Calculated properties

## amorphous InGaZnO4 (a-InGaZnO4), O atom (bonded to 2 In and 1 Ga; 3.76 Å from the defect) at an O vacancy (charge +2; the missing O was bonded to 2 In and 2 Zn; nearest metals Zn at 2.2 Å, In at 2.4 Å, In at 2.4 Å, Ga at 3.0 Å and Zn at 3.5 Å)
HSE06 on r2SCAN geometries results
remark: such values missed their lab check; a learned potential made the glass; includes a lasting rearrangement of the glass
oxygen-17 quadrupolar coupling C_Q: 5.09 MHz